First-principles data

Task: estimate the r2SCAN+D3(BJ) result for F$_{2}$OV [Imm2] (↑↑↓↓ spin order) (remark: doubtful: differences from other cells or methods may come from unequal k-meshes, smearings or other settings).
Answer: ΔE vs. the state converged from a ferromagnetic initial guess -0.084 meV per V atom

Task: estimate the DFT (PBEsol) result for Cl$_{6}$GeKV [C2] (↑↑↓↓ spin order) (remark: doubtful).
Answer: ΔE vs. the state converged from a ferromagnetic initial guess 81.89 meV per V atom